K2H2MnOF5 (P21/m, no. 11), nitrogen replacing oxygen, 1 out of 4 by vdW-DF2 (remark: not the ground state; doubtful: the moment doesn't fit the electron count, so bands are partly filled on this k-mesh) -> cell spin magnetic moment 16.55 Bohr magnetons, highest spin moment of any atom 3.604 Bohr magnetons
BaP2O4H4 (Ccce, no. 68), nitrogen replacing oxygen, 1 out of 16 by r2SCAN+D3(BJ) -> cell spin magnetic moment 1 Bohr magnetons, highest spin moment of any atom 0.552 Bohr magnetons
CdZn7O8 (P3m1, no. 156), neutral vacant zinc site (site 6 of 7), 64-atom host supercell by r²SCAN (remark: doubtful: the moment doesn't fit the electron count, so bands are partly filled on this k-mesh) -> cell spin magnetic moment 1.708 Bohr magnetons, highest spin moment of any atom 0.357 Bohr magnetons
Ba3NiO4 (R-3c), Ge substituting for Ni, 1 in 4 by r2SCAN+rVV10 -> cell spin magnetic moment 6 Bohr magnetons, highest spin moment of any atom 1.403 Bohr magnetons
α-Ga2O3 (R-3c), Hf substituting for Ga, 25% Hf by N12 (remark: doubtful) -> cell spin magnetic moment 0.138 Bohr magnetons, highest spin moment of any atom 0.049 Bohr magnetons
Rb2Li2ThO4 (C2/m, no. 12), tantalum replacing thorium, x_Ta = 25% by PBEsol (remark: doubtful: the moment doesn't fit the electron count, so bands are partly filled on this k-mesh) -> cell spin magnetic moment 0.778 Bohr magnetons, highest spin moment of any atom 0.047 Bohr magnetons
LaVO4 (P21/c, no. 14), titanium replacing vanadium, 1 out of 4 by r2SCAN+D3(BJ)-ATM -> cell spin magnetic moment 1 Bohr magnetons, highest spin moment of any atom 0.618 Bohr magnetons
Hf2Zr2S5Se3 (Pm, no. 6), neutral vacant selenium site (site 3 of 3), 24-atom host supercell by r2SCAN+D3(BJ) (remark: doubtful: the moment doesn't fit the electron count, so bands are partly filled on this k-mesh) -> cell spin magnetic moment 1.578 Bohr magnetons, highest spin moment of any atom 0.264 Bohr magnetons
BiSAt (P21/m), Te substituting for At, 1 in 8 by r2SCAN+D4 -> cell spin magnetic moment 0.996 Bohr magnetons, highest spin moment of any atom 0.234 Bohr magnetons
chalcopyrite CuInSe2, nickel replacing copper, x_Ni = 10% by MS1 (remark: doubtful: the moment doesn't fit the electron count, so bands are partly filled on this k-mesh) -> cell spin magnetic moment 1.25 Bohr magnetons, highest spin moment of any atom 0.977 Bohr magnetons
RbNbAsO5Cl (P4/nmm, no. 129), zirconium replacing niobium, 1 out of 4 by PBEsol -> cell spin magnetic moment 1 Bohr magnetons, highest spin moment of any atom 0.424 Bohr magnetons
P4N3Cl11 (R3, no. 146), carbon replacing nitrogen, 1 out of 6 by PBEsol+D3 -> cell spin magnetic moment 1 Bohr magnetons, highest spin moment of any atom 0.522 Bohr magnetons
Al8As3Sb5 (Pm, no. 6), neutral vacant aluminum site (site 4 of 6), 64-atom host supercell by TASK (remark: doubtful: the moment doesn't fit the electron count, so bands are partly filled on this k-mesh) -> cell spin magnetic moment 1.254 Bohr magnetons, highest spin moment of any atom 0.231 Bohr magnetons
Rb2MgCl2I2 (I4/mmm, no. 139), selenium replacing iodine, 1 out of 10 by r²SCAN -> cell spin magnetic moment 1 Bohr magnetons
ZnGa2S4 (P-42m, no. 111), gold replacing zinc, 1 out of 4 by r²SCAN -> cell spin magnetic moment 1 Bohr magnetons, highest spin moment of any atom 0.213 Bohr magnetons
Ac2MnNiO6 (C2/m, no. 12), lead replacing manganese, 1 out of 4 by vdW-DF2 -> cell spin magnetic moment 17 Bohr magnetons, highest spin moment of any atom 2.847 Bohr magnetons